Calculations on Cr3WCu4Al4 [I4mm] with r²SCAN yield a volume of 12.8 Å^3/atom.
With DFT-LDA, we obtain for tetragonal W3Nb5 [P4/mmm] a theoretical E_gap of 0.00 eV.
With MACE-MPA-0 (machine-learned potential), we obtain for Hf2ZrN [Cmmm] (remark: without LO-TO splitting) an ω_max(Γ) of 401 cm-1.
With HSE03, we obtain for Zr2AuCu [Cmmm] a theoretical E_gap of 0.00 eV.
With PBEsol+D3, we obtain for LiCdSeI [R3m] (on the lattice of LiHgSeI) a theoretical Eg (direct) of 1.311 eV.
Calculations on monoclinic AgAu4Hf [C2/m] with AM05 (remark: doubtful: the cell's symmetry or starting geometry may have kept it from a lower structure) yield a density of states N(E) averaged over approximately EF ± 0.2 eV of 0.513 states/eV per atom.
With HSE12s, we obtain for orthorhombic AlGaCuZr [Pmmm] a minimum optical phonon frequency ω_min at the Γ point (imaginary modes negative) of 98.90 cm-1.
With GGA-PBEsol, we obtain for trigonal GaIn2As2Sb [P-3m1] (+3.38% [0001]/[1-100] shear strain) (remark: doubtful: differences from other cells or methods may come from unequal k-meshes, smearings or other settings) a direction-averaged Drude plasma frequency of 6.138 eV and a direction-averaged ρλ of 12.87 10⁻¹⁶ Ω m².